Simulation summary

The (110) surface of TaW2Mo (space group Fm-3m) (4.5 Å film) was studied in r2SCAN+SOC, where its work function equals 4.58 eV.
Within GGA-PBEsol, the (110) surface of VMo4Ir5 (space group P4/mmm) (7.7 Å thick film) is found to have a work function of 4.80 eV.
The (110) surface of LaZnAl (space group Pnma) (7.9 Å thick film) was studied in r²SCAN, where its work function equals 3.04 eV.
The (110) surface of Ir3Pt (space group P4/mmm) (5.8 Å thick film) was studied in r²SCAN, where its work function equals 5.50 eV.
Within r²SCAN, the (010) surface of Cr5Fe3 (space group Cmmm) (5.9 Å film) (remark: doubtful) is found to have a work function of 4.76 eV.
Sn incorporated on the Hf sublattice (12-fold site) in a sheet of HfSTe (substitution level 1/12) was studied in r2SCAN+D3(BJ)-ATM, where its work function equals 5.10 eV.
The (110) surface of Ti2NbSb (space group P4/mmm) (12.2 Å thick film) was studied in rev-vdW-DF2, where its work function equals 4.43 eV.
A film with its surfaces parallel to the (110) planes of Mg4ZnGa (thickness ≈ 12 Å, Si substituted for the outermost Ga) was studied in HSE12 (remark: doubtful), where its work function equals 3.84 eV.
Within optB86b-vdW, the (001) surface of HfB (hafnium monoboride) (space group Cmcm) (11.2 Å thick film) is found to have a work function of 3.49 eV.
The (010) surface of Pd4CuSn (space group C2/m) (17.2 Å thick film) was studied in SOGGA, where its work function equals 4.52 eV.
The (010) surface of La2AgF8 (space group C2/m) (5.6 Å thick film) was studied in GGA-PBEsol, where its work function equals 5.76 eV.
Within optPBE-vdW, Br incorporated on the Se sublattice in a sheet of Pd2Te2SeS (substitution level 1/4) (remark: doubtful) is found to have a work function of 6.13 eV.
Within LDA, the (100) surface of USbS (space group P4/nmm) (4.0 Å film) is found to have a work function of 4.38 eV.
Within r²SCAN, the (001) surface of Ca2Ag3In2 (space group C2/m) (19.6 Å thick film) is found to have a work function of 3.88 eV.
A sheet of Bi3Te4 was studied in vdW-DF-C09, where its work function equals 4.44 eV.
Within r²SCAN, an atomically thin sheet of Ta3CSe3 is found to have a work function of 4.76 eV.
The (100) surface of NiAsS (space group Pca21) (8.4 Å film) was studied in r2SCAN+SOC, where its work function equals 5.02 eV.
Within rSCAN, a sheet of NbPtSeSTe2 (remark: doubtful) is found to have a work function of 4.63 eV.
The (10-11) surface of Hf5N4 (space group R-3m) (5.5 Å thick film) was studied in TM, where its work function equals 3.94 eV.
The (001) surface of Y3Zn2Si4 (space group C2/m) (15.7 Å thick film) was studied in vdW-DF2, where its work function equals 4.49 eV.
The (11-20) surface of SrPdP (space group P-6m2) (8.2 Å thick film) was studied in HSE, where its work function equals 3.36 eV.
Within HSE, the (110) surface of AuAsTe (space group Pnma) (8.5 Å thick film) (remark: doubtful: this k-mesh is coarse for a metal) is found to have a work function of 5.18 eV.
A film with its surfaces parallel to the (110) planes of SrCaAuAg (thickness ≈ 8 Å, Zn substituted for the outermost Ag) was studied in HSE, where its work function equals 2.69 eV.
An atomically thin sheet of Hf3TaSe8 was studied in GGA-PBEsol, where its work function equals 5.02 eV.